DFT results

Crystal, Case, Functional, Shortest Al-O bond length between adsorbate and surface [angstrom], Shortest H···O hydrogen-bond distance (surface O-H donor) [angstrom], Maximum change in Al–O bond length upon adsorption [angstrom], Maximum change in C–O bond length upon adsorption [angstrom]
Al(OiPr)3 adsorbed on α-cristobalite SiO2(101) with 4.9 single silanols per nm², associative (non-dissociative) adsorption at 0.61 nm⁻², r²SCAN+rVV10, 1.92, 1.56, 0.051, 0.018